When diffusion of the O self-interstitial along the (01-12) twin boundary in corundum Al2O3 (q = 0 e) is calculated with DD-PBE0 (remark: the same calculation in r2SCAN missed its lab check), the ΔE_seg (reference: same defect in bulk Al2O3, negative = segregation favored) is -0.82 eV.